With r2SCAN+rVV10, we obtain for RbB3O5 (P212121) (no spin) a bulk modulus B0 of 29 GPa.
With HSE06, we obtain for Rb3FeO2 (P4_2/mnm) a bandgap calculated with the HSE06 hybrid functional of 2.35 eV.
Calculations on Fe5Si2P (Cmcm) with r²SCAN yield a volume of 11 Å³/atom.
Calculations on CeB12 (Fm-3m) with r²SCAN yield a formation energy per atom of -0.3 eV per atom.
With r2SCAN+rVV10, we obtain for CsTe4 (P2_1/c) a magnetic moment of 0.0 μB/atom.
With r²SCAN, we obtain for Mg2FeOsO6 (R3) a mass density of 6.21 g cm⁻³ and an atomisation energy per atom of 5.32 eV per atom.
With r²SCAN, we obtain for Ta5Re3Ni4 (P4/mmm) a mass density of 16.14 g cm⁻³, an energy relative to the most stable decomposition products of 8 meV per atom, an atomisation energy per atom of 7.16 eV per atom and a DOS(EF) of 0.33 per eV per atom.
Calculations on Ti3CoB2 (Pmm2) with r²SCAN yield a calculated bandgap energy of 0.0 eV.